Simulation summary

Crystal & Space group & Method & Cell volume per atom [Å3/atom] \\
\hline
Sc2InIO8 & Cmmm & r2SCAN & 12 \\
KTaSiS5 & P-1 & r2SCAN & 25 \\
Ca10Bi3Sb3 & P-62m & r2SCAN+rVV10 & 31 \\
Co7Ir3 & Amm2 & r2SCAN & 12 \\
Rh2SnGe & Pmmn & r2SCAN & 17 \\
NiRh3B2 & Ibam & r2SCAN & 11 \\
La3Rh4Sn4 & Immm & r2SCAN & 22 \\
Li3Cd2IrO6 & C2/m & r2SCAN & 11 \\